Y2SbTe (space group C2/m, monoclinic) by optB88-vdW => density of states within about 0.4 eV of the Fermi level 0.433 states/eV per atom
zinc cadmium aluminum telluride (ZnCd2Al2Te6) (space group P1, triclinic) by r2SCAN meta-GGA => electron effective mass 0.17 m_e
monoclinic gallium(III) sulfide (space group Cc, monoclinic), (001) biaxial strain, ε∥ = +2.4%, ε⊥ = 0 by r2SCAN meta-GGA => calculated smallest direct gap 2.257 eV [measured: unstrained Ga2S3 (Cc): band gap 3.2 eV]
K2Lu4TaNbO12 (space group Cm) by r2SCAN meta-GGA => volume 13.4 Å³/atom
Hf-Co-Zn compound HfCoZn (space group Cmcm, orthorhombic) by DFT (PBEsol) (remark: without LO-TO splitting) => highest zone-center phonon 270 cm-1
Ga2InB2As5 (space group R3m, rhombohedral), lattice fixed to that of InGa2B2P5 by SCAN+rVV10 => density of states within about 0.2 eV of the Fermi level 0.085 states/eV per atom
SnBaSeTe (space group Pmm2, orthorhombic) by SevenNet-0 (machine-learned potential) => volume 39.0 Å³/atom
FrCs3Br4 (space group Cmmm), -0.75% biaxial strain in the (010) plane by r2SCAN+D3(BJ)-ATM (remark: without LO-TO splitting) => highest zone-center phonon 88 cm-1